DFT results

crystal	space group	system	functional	result
MoWTaN3	P3m1	-1% biaxial strain parallel to (0001)	PET-MAD-S 1.6 (machine-learned potential)	energy relative to the unstrained cell 3.454 meV/atom; mean in-plane stress, positive in tension -5.483 GPa
SnSrLi2S4	I-42m	ε_[100] = -1.2%, uniaxial	CHGNet 0.3.0 (machine-learned potential)	energy relative to the unstrained cell 0.326 meV/atom; uniaxial stress, positive in tension -0.370 GPa